Compound	Case	Method	Remark	Harmonic vibrational wavenumber ν̃ [1/cm]
α-cristobalite SiO₂(101) with a single-silanol density of 4.9 nm⁻²	band of the bend of OH bonded to Si (the lower in wavenumber of 2 such; one mode per cell) at the reacting site before the step O-Ru(C5H5)* + H2O + H2O → O-Ru(OH)* + CpH + H2O (earlier: RuCp2 binds at O-H and loses Cp as CpH), 1.6 nm² surface cell	GGA-PBEsol	such values missed their lab check in r2SCAN+rVV10	1002